{"formula": "Ga4Al2As5P", "sg": "No. 1", "xc": "PBEsol+D3", "formation enthalpy [eV atom⁻¹]": -0.35}
{"formula": "ordered CdAl2Se2.5S1.5", "sg": "No. 8", "xc": "PBE+D3(BJ)", "remark": "doubtful: it includes the strain energy of another functional's geometry", "formation enthalpy [eV atom⁻¹]": -0.87}